Computed values

## C2/m CuAl(11-2) on Fm-3m RbI(100)
r2SCAN+rVV10 results
minimum interfacial distance: 2.63 Å
interface dipole (ID): 1.42 eV

## Pnma Co2Si(101) on R-3m RbLaS2(0001)
r2SCAN+rVV10 results
minimum interfacial distance: 3.20 Å
interface dipole (ID): 2.42 eV